Computed values

We ran PET-OMAD-S (machine-learned potential) on Mg2SSe (space group R-3m) and found that its shear modulus (VRH average) is 46.74 GPa, its Hill Young's modulus E_H is 115.2 GPa, its single-crystal elastic constant C11 is 132.6 GPa, its single-crystal elastic constant C12 is 40.17 GPa, its single-crystal elastic constant C13 is 42.01 GPa and its single-crystal elastic constant C33 is 132.5 GPa.

We ran MACE-MPA-0 (machine-learned potential) on FeScF6 (space group R-3) and found that its shear modulus (VRH average) is 34.59 GPa, its Hill Young's modulus E_H is 77.73 GPa, its single-crystal elastic constant C11 is 73.82 GPa, its single-crystal elastic constant C12 is -8.58 GPa, its single-crystal elastic constant C13 is 25.57 GPa and its single-crystal elastic constant C33 is 98.92 GPa.

We ran PET-MAD-S 1.6 (machine-learned potential) on Al5P4Sb (space group Imm2, orthorhombic) and found that its shear modulus (VRH average) is 41.82 GPa, its Hill Young's modulus E_H is 105.0 GPa, its Poisson's ratio (Hill) is 0.256, its Vickers hardness H_V from an empirical formula is 6.315 GPa, its v_L (polycrystal) is 6.673 km/s and its shear sound speed (polycrystalline) is 3.822 km/s.

We ran MACE-MPA-0 (machine-learned potential) on GaPOSe2S (space group P1) and found that its shear modulus (VRH average) is 13.74 GPa, its Hill Young's modulus E_H is 34.15 GPa, its highest Gamma-point phonon wavenumber of the calculated cell is 906.4 cm^-1, its formation energy referenced to the P1 phases of GaPOS3 and GaPOSe3 is 3.549 meV per atom, its Poisson's ratio (Hill) is 0.243 and its v_L (polycrystal) is 3.407 km/s.

When RbScZnBrCl5 (space group P1) is calculated with SevenNet-l3i5+D3(BJ) (machine-learned potential), the shear modulus (VRH average) is 6.59 GPa, the Hill Young's modulus E_H is 17.74 GPa, the highest Gamma-point phonon wavenumber of the calculated cell is 304.6 cm^-1, the formation energy referenced to the P312 phases of RbScZnBr6 and RbScZnCl6 is -0.868 meV per atom, the Poisson's ratio (Hill) is 0.345 and the v_L (polycrystal) is 3.117 km/s.

We ran PET-MAD-S 1.6 (machine-learned potential) on InAlS2 (space group Ima2) and found that its shear modulus (VRH average) is 21.01 GPa, its Hill Young's modulus E_H is 52.46 GPa, its Poisson's ratio (Hill) is 0.248, its v_L (polycrystal) is 4.213 km/s, its shear sound speed (polycrystalline) is 2.438 km/s and its θ_D from elastic constants is 278.6 K.

When Co9Cu2Pd (space group Immm, orthorhombic) is calculated with MACE-MPA-0 (machine-learned potential), the shear modulus (VRH average) is 87.81 GPa, the Hill Young's modulus E_H is 226.6 GPa, the highest Gamma-point phonon wavenumber of the calculated cell is 231.0 cm^-1, the formation energy referenced to the I4/mmm phases of Co3Pd and Co3Cu is 5.798 meV per atom, the Poisson's ratio (Hill) is 0.290 and the v_L (polycrystal) is 5.699 km/s.

When ScPdAgZn (space group F-43m, cubic) is calculated with MACE-MPA-0 (machine-learned potential), the shear modulus (VRH average) is 15.25 GPa, the Hill Young's modulus E_H is 43.33 GPa, the single-crystal elastic constant C11 is 93.02 GPa, the single-crystal elastic constant C12 is 89.46 GPa, the single-crystal elastic constant C44 is 42.66 GPa and the Poisson's ratio (Hill) is 0.420.

We ran PET-OMAD-S (machine-learned potential) on RbLiCdSeS (space group C2221) and found that its shear modulus (VRH average) is 12.01 GPa, its Hill Young's modulus E_H is 30.87 GPa, its highest Gamma-point phonon wavenumber of the calculated cell is 350.8 cm^-1, its formation energy referenced to the I-4m2 phases of RbLiCdS2 and RbLiCdSe2 is 3.122 meV per atom, its Poisson's ratio (Hill) is 0.286 and its v_L (polycrystal) is 3.079 km/s.

We ran SevenNet-0 (machine-learned potential) on MgCdMn4Te6 (space group P3m1, trigonal) (remark: not the ground state) and found that its shear modulus (VRH average) is 8.08 GPa, its Hill Young's modulus E_H is 22.56 GPa, its single-crystal elastic constant C11 is 47.03 GPa, its single-crystal elastic constant C12 is 30.60 GPa, its single-crystal elastic constant C13 is 29.08 GPa and its single-crystal elastic constant C33 is 53.64 GPa.

We ran PET-MAD-S 1.6 (machine-learned potential) on Lu2SbTe (space group R3m, rhombohedral) and found that its shear modulus (VRH average) is 38.54 GPa, its Hill Young's modulus E_H is 96.79 GPa, its single-crystal elastic constant C11 is 105.7 GPa, its single-crystal elastic constant C12 is 36.71 GPa, its single-crystal elastic constant C13 is 48.58 GPa and its single-crystal elastic constant C33 is 118.1 GPa.

We ran PET-OMat-S (machine-learned potential) on Sr2MgSb2 (space group Cmc2_1, orthorhombic) and found that its shear modulus (VRH average) is 18.97 GPa, its Hill Young's modulus E_H is 47.29 GPa, its Poisson's ratio (Hill) is 0.247, its v_L (polycrystal) is 3.647 km/s, its shear sound speed (polycrystalline) is 2.115 km/s and its θ_D from elastic constants is 214.2 K.

When GaB4P4Sb (space group I-4, tetragonal) is calculated with PET-OMAD-S (machine-learned potential), the shear modulus (VRH average) is 95.55 GPa, the Hill Young's modulus E_H is 230.5 GPa, the single-crystal elastic constant C11 is 243.3 GPa, the single-crystal elastic constant C12 is 64.12 GPa, the single-crystal elastic constant C13 is 83.30 GPa and the single-crystal elastic constant C33 is 228.3 GPa.

When Be2Mg2STe3 (space group P-4m2, tetragonal) is calculated with DFT (PBEsol), the shear modulus (VRH average) is 17.68 GPa, the Hill Young's modulus E_H is 47.58 GPa, the single-crystal elastic constant C11 is 85.78 GPa, the single-crystal elastic constant C12 is 22.93 GPa and the single-crystal elastic constant C13 is 40.67 GPa.

We ran SevenNet-0 (machine-learned potential) on TiNb5C3 (space group R3, rhombohedral) (remark: doubtful: the cell is unstable against strain in DFT) and found that its shear modulus (VRH average) is 62.68 GPa, its Hill Young's modulus E_H is 170.1 GPa, its single-crystal elastic constant C11 is 320.2 GPa, its single-crystal elastic constant C12 is 138.7 GPa, its single-crystal elastic constant C13 is 140.3 GPa and its single-crystal elastic constant C33 is 302.6 GPa.

We ran DFT (PBEsol) on CsBaSbBr6 (space group P312, trigonal) and found that its shear modulus (VRH average) is 2.74 GPa, its Hill Young's modulus E_H is 7.45 GPa, its single-crystal elastic constant C11 is 17.88 GPa, its single-crystal elastic constant C12 is 13.07 GPa and its single-crystal elastic constant C13 is 6.96 GPa.

We ran DFT (PBEsol) on K2Pd3Te4 (space group Fmmm, orthorhombic) and found that its shear modulus (VRH average) is 7.15 GPa, its Hill Young's modulus E_H is 19.06 GPa, its highest Gamma-point phonon wavenumber of the calculated cell is 219.7 cm^-1, its Poisson's ratio (Hill) is 0.333, its v_L (polycrystal) is 2.219 km/s and its shear sound speed (polycrystalline) is 1.110 km/s.

When Ba2AsCl (space group R-3m) is calculated with DFT (PBEsol), the shear modulus (VRH average) is 16.23 GPa, the Hill Young's modulus E_H is 40.89 GPa, the single-crystal elastic constant C11 is 56.93 GPa, the single-crystal elastic constant C12 is 18.88 GPa and the single-crystal elastic constant C13 is 19.80 GPa.

When CaYAgS3 (space group C2/m, monoclinic) is calculated with DFT (PBEsol), the shear modulus (VRH average) is 30.65 GPa, the Hill Young's modulus E_H is 79.87 GPa, the Poisson's ratio (Hill) is 0.303, the v_L (polycrystal) is 4.996 km/s and the shear sound speed (polycrystalline) is 2.656 km/s.

We ran SevenNet-l3i5 (machine-learned potential) on ZnLaPt2Al2 (space group P-3m1, trigonal) and found that its shear modulus (VRH average) is 17.40 GPa, its Hill Young's modulus E_H is 49.50 GPa, its single-crystal elastic constant C11 is 157.3 GPa, its single-crystal elastic constant C12 is 117.1 GPa, its single-crystal elastic constant C13 is 78.74 GPa and its single-crystal elastic constant C33 is 120.0 GPa.

We ran PET-MAD-S 1.6 (machine-learned potential) on Cd3HgSSe3 (space group Pm, monoclinic) and found that its shear modulus (VRH average) is 14.91 GPa, its Hill Young's modulus E_H is 40.67 GPa, its highest Gamma-point phonon wavenumber of the calculated cell is 258.3 cm^-1, its formation energy referenced to the Pm phases of Cd4SSe3 and Hg4SSe3 is 6.519 meV per atom, its Poisson's ratio (Hill) is 0.364 and its v_L (polycrystal) is 3.426 km/s.

When Sn3SSeTe (space group P3m1, trigonal) is calculated with PET-OMat-S (machine-learned potential), the shear modulus (VRH average) is 17.37 GPa, the Hill Young's modulus E_H is 44.21 GPa, the Poisson's ratio (Hill) is 0.273, the v_L (polycrystal) is 3.117 km/s, the shear sound speed (polycrystalline) is 1.742 km/s and the θ_D from elastic constants is 188.4 K.

When HfRh2Zn (space group P4/mmm, tetragonal) is calculated with PET-MAD-S 1.6 (machine-learned potential), the shear modulus (VRH average) is 81.55 GPa, the Hill Young's modulus E_H is 214.2 GPa, the single-crystal elastic constant C11 is 260.0 GPa, the single-crystal elastic constant C12 is 138.0 GPa, the single-crystal elastic constant C13 is 159.5 GPa and the single-crystal elastic constant C33 is 296.2 GPa.

We ran PET-OMAD-S (machine-learned potential) on Ti2Ru3AgAl2 (space group P4/mmm) and found that its shear modulus (VRH average) is 91.96 GPa, its Hill Young's modulus E_H is 234.7 GPa, its single-crystal elastic constant C11 is 328.4 GPa, its single-crystal elastic constant C12 is 109.1 GPa, its single-crystal elastic constant C13 is 110.1 GPa and its single-crystal elastic constant C33 is 263.1 GPa.